Computed values

As₄Ni₄V₂Zr (Pm, no. 6) by r²SCAN → mean atoms-in-molecules (AIM) basin volume for Zr 13.1 Å3, mean atoms-in-molecules (AIM) basin volume for V 10.8 Å3, mean atoms-in-molecules (AIM) basin volume for Ni 12.5 Å3, mean atoms-in-molecules (AIM) basin volume for As 19.3 Å3
AlCa₂Pt₇Si₃ (I4̄m2, no. 119) by r²SCAN → bulk modulus K 157 GPa